Calculated properties

Calculations on the V-Nb compound V3Nb2 (space group R-3m) with r²SCAN yield an average volume per atom of 15.2 A^3/atom.